{"compound": "Co2B", "space_group": "Pnma", "system": "(100) surface, ending in Co over Co", "method": "r²SCAN", "work function Φ [eV]": 4.49}
{"compound": "Ag3SeF2", "space_group": "Immm, No. 71", "system": "(011) face, outermost layer Ag, subsurface F", "method": "r²SCAN", "work function Φ [eV]": 4.96}
{"compound": "Co12P7", "space_group": "P-6, No. 174", "system": "(0001) face, outermost layer Co6P3, subsurface Co6P4", "method": "r²SCAN", "work function Φ [eV]": 4.85}
{"compound": "Mg(NO3)3", "space_group": "Cc", "system": "(20-1) surface, ending in Mg over O", "method": "r²SCAN", "work function Φ [eV]": 7.91}